Calculated properties

crystal, case, theory, remark, net spin on all the Pt atoms [electrons], net spin on all the Si atoms [electrons], net spin on all the Sn atoms [electrons]
silicon (Si), "substitutional Pt atom paired with a substitutional Sn atom, charge state -1, total spin 1/2, approximate point group C1", PBEsol on HSE06 geometries, not a gapped ground state in this method; sensitive to the k-mesh, 0.09, 0.90, 0.01